HSE06 (relaxed in HSE06) run on amorphous indium gallium oxide (In:Ga = 1:5 in atomic ratio) with interstitial oxygen (remark: a learned potential made the glass; not checked against measurements; a lower hop is often missed) finished: standard deviation over sites of the lowest single-hop barrier (charge -2, the spare oxide ion moves on) = 0.29 eV
HISS run on F at an interstitial site in amorphous In-Ga-Zn oxide (In:Ga:Zn = 3:1:1 at. ratio) (remark: a learned potential made the glass; not checked against measurements; a lower hop is often missed; one hop doesn't show how mobile it is) finished: standard deviation over sites of the lowest single-hop barrier for F migration, charge -1 = 0.33 eV
HSE06 (relaxed in HSE06) run on amorphous indium zinc oxide (In:Zn = 5:1 in atomic ratio) with interstitial chlorine (remark: a learned potential made the glass; not checked against measurements; a lower hop is often missed; one hop doesn't show how mobile it is) finished: standard deviation over sites of the lowest single-hop barrier for Cl migration, charge -1 = 0.74 eV
DD-PBE0 run on interstitial O in amorphous In-Zn oxide (In:Zn = 1:1) (remark: a learned potential made the glass; not checked against measurements; it may sooner change its charge at most sites; a lower hop is often missed; the sites that gave a value needn't be typical) finished: standard deviation over sites of the lowest single-hop barrier (charge -2, the spare oxide ion moves on) = 0.25 eV